Calculated properties

[r2SCAN meta-GGA] InGaZnO₄ [R3m, No. 160], substitutional selenium impurity at the gallium site (Se_Ga), 1 in 4: theoretical maximum bandgap in the neighbourhood of the Fermi energy = 0.815 eV, theoretical ε(lowest unoccupied) − ε(highest occupied) = 0.815 eV [measured: undoped InGaZnO4 (phase not stated): band gap = 3.4 eV]